{"compound": "ordered In0.5Ga0.5As0.5P0.5", "space_group": "R3m, #160", "method": "r²SCAN+rVV10", "field gradient Vzz (P) [×10²¹ V/m²]": -1.57, "field gradient's asymmetry (P)": 0.00}
{"compound": "TiP2S6", "space_group": "R3, #146", "method": "r²SCAN+rVV10", "field gradient Vzz (Ti) [×10²¹ V/m²]": -2.36, "field gradient's asymmetry (Ti)": 0.00, "quadrupole coupling size (Ti) [MHz]": 14.1, "highest NQR line (Ti) [MHz]": 3.02}